First-principles data

Formula, Space group, System, Functional, Remark, Result
Pb2Sn2SSe3, "P4mm, no. 99", -, LDA, doubtful: it includes the strain energy of another functional's geometry, formation enthalpy -0.6 eV per atom
Ba8Sr6Ir, "R-3, no. 148", "neutral vacancy on the Sr sublattice (V_Sr), 30-atom cell, μi = μi(pure element)", r2SCAN+SOC, doubtful: it includes the strain energy of another functional's geometry, defect formation enthalpy ΔHf 1.0 eV
W2Pd3Pt3, C222, -, GGA-PBEsol, -, cell volume per atom 15 Å³/atom
CaLaTi2O6, "R32, no. 155", "neutral Ca-on-La antisite (Ca_La), 40-atom cell, μi = μi(pure element)", HSE06, doubtful: it includes the strain energy of another functional's geometry, defect formation enthalpy ΔHf 0.2 eV
Mo6SnSe8, R-3, "neutral Mo vacancy, 30-atom cell", GFN1-xTB (tight binding), -, average DOS within approximately ±0.4 eV of the Fermi level 0.835 states/eV per atom
RbClF, I4/mmm, "neutral F vacancy, 30-atom cell", r²SCAN, -, net spin magnetization integrated over the cell 0.999 Bohr magnetons; maximum local spin moment 0.489 Bohr magnetons
Fe4Co3Pd (100), "I4/mmm, no. 139", d_slab = 9.6 Å, GGA-PBEsol, -, average nearest-neighbor distance 2.409 angstrom; separation of the film's two opposite outermost atomic planes 7.783 angstrom; minimum nearest-neighbour distance 2.344 angstrom
Ca2Pt3InAl4, "P-4m2, no. 115", "Hg-on-In substitution (Hg_In), substitution level 1/4", HSE06, -, average DOS within approximately ±0.4 eV of the Fermi level 0.394 states/eV per atom
CrRh4, "I4/m, no. 87", -, GGA-PBEsol, -, B0 259 GPa
CrRh2Sb, "I4/mmm, no. 139", "Mn-on-Cr substitution (Mn_Cr), substitution level 1/8", r²SCAN, -, length of lattice vector a 4.109 angstrom; lattice parameter c 7.230 angstrom; average of the 12 shortest interatomic distances from the doping site 2.795 angstrom; change in average atomic volume 0.107 %
FeCoHfSi2, "I-4m2, no. 119", "neutral Si-on-Co antisite (Si_Co), 25-atom cell, μi = μi(pure element)", LDA, doubtful: it includes the strain energy of another functional's geometry, defect formation enthalpy ΔHf 1.7 eV
NbNiSn (110), "F-43m, no. 216", d_slab = 12.6 Å, GGA-PBEsol, -, surface formation energy 1.6 J m-2
TbNi2P2 (100), "I4/mmm, no. 139", d_slab = 5.7 Å, GGA-PBEsol, -, average nearest-neighbor distance 2.331 angstrom; separation of the film's two opposite outermost atomic planes 3.997 angstrom; minimum nearest-neighbour distance 2.181 angstrom
Sn2Ge3Se4Te, "Cm, no. 8", -, r²SCAN, -, cell volume per atom 27 Å³/atom
La2YO3, "P-3m1, no. 164", -, r²SCAN, -, formation enthalpy -3.1 eV per atom
TaMo2S6, -, "neutral S vacancy (next to 2 Mo and 1 Ta) in a sheet, 27-atom cell", GGA-PBEsol, doubtful, vacuum work function 5.7 eV
CoRhF6 (11-20), "R-3, no. 148", d_slab = 7.4 Å, GGA-PBEsol, -, vacuum work function 7.4 eV
HfZr4C5, "I4/mmm, no. 139", "neutral Zr-on-Hf antisite (Zr_Hf), 50 atoms per supercell", HSE06, -, average DOS within approximately ±0.4 eV of the Fermi level 0.097 states/eV per atom
Ta6WMo, "I4/mmm, no. 139", -, EAM (force field), without LO-TO splitting, maximum zone-center phonon frequency (no LO-TO splitting) 203 cm^-1
scheelite lutetium orthovanadate (101), -, d_slab = 4.5 Å, HSE12s, -, ionization energy 8.4 eV
Ag2Cu3NiSn2, Pmm2, "neutral Ni-on-Ag antisite, 32-atom cell, from the pure elements", r2SCAN+rVV10, -, defect formation enthalpy ΔHf -0.3 eV
HfTi3P5, "Cm, no. 8", -, PET-MAD-S 1.6 (machine-learned potential), -, cell volume per atom 17 Å³/atom
L12 TiPt3, "Pm-3m, no. 221", "Mo-on-Pt substitution (Mo_Pt), substitution level 1/24", PET-OMAD-S (machine-learned potential), -, substitutional energy 0.8 eV
Ba4Mg5La (110), "P4/mmm, no. 123", d_slab = 8.9 Å, r²SCAN, -, vacuum work function 2.6 eV
MgZnSnO4, "Cm, no. 8", "S-on-O substitution (S_O) (site 5 of 6), substitution level 1/16", revM11, -, calculated ε(lowest unoccupied) − ε(highest occupied) 6.949 eV
SrYAgSe3, "P2_1/m, no. 11", "neutral vacancy on the Sr sublattice (V_Sr), 24-atom cell, μi = μi(pure element)", HSE06, doubtful: it includes the strain energy of another functional's geometry, defect formation enthalpy ΔHf 6.5 eV
Ti4Mn2Rh4Au2AlGa3, "Fmm2, no. 42", -, r²SCAN, -, cell volume per atom 14 Å³/atom
Co6PdNi (11-20), "P3m1, no. 156", d_slab = 6.3 Å, r²SCAN, -, average nearest-neighbor distance 2.395 angstrom; separation of the film's two opposite outermost atomic planes 5.727 angstrom; minimum nearest-neighbour distance 2.344 angstrom
inverse Heusler Mn2CoGe, "F-43m, no. 216", "Fe-on-Ge substitution (Fe_Ge), substitution level 1/8", GGA-PBEsol, "doubtful: the average over energy may be far from the value at the Fermi level itself, and can even change the other way", average DOS within approximately ±0.4 eV of the Fermi level 0.794 states/eV per atom; spin polarisation near the Fermi level 52.09 %
Sr2Ag3GaAl4, "P-4m2, no. 115", -, SG4, -, average DOS within approximately ±0.4 eV of the Fermi level 0.465 states/eV per atom
Al5As2Sb3, "Cm, no. 8", "Sn-on-Sb substitution (Sn_Sb) (site 2 of 2), substitution level 1/9", WC, -, calculated ε(lowest unoccupied) − ε(highest occupied) 0.000 eV
Fe4IrCoSi2, P-4m2, "Al substituting for Si, 1 in 8", r²SCAN, doubtful: it includes the strain energy of another functional's geometry, substitutional energy 0.0 eV